Simulation summary

tetragonal (P42/nmc) HfO2 with Y on 12.5% of the cation sites, Si on 6.25% of the cation sites and compensating vacancies on 3.12% of the O sites, stress-free, one quasi-random Hf26Y4Si2O62 cell | r2SCAN+rVV10 (remark: the tetragonal cell is distorted, and is tetragonal only on average; the cell is held, and may deform if free) | mean Born effective charge of Y 3.92 e | mean Born effective charge of Hf 5.18 e | mean Born effective charge of Si 3.61 e | mean Born effective charge of O -2.54 e